gaseous [(GaF3)2]⁻, doublet, rearranged, anion of: gallium trifluoride dimer by ωB97X-D3(BJ) → Ga-Ga distance 3.547 Å, shortest Ga-F distance 1.769 Å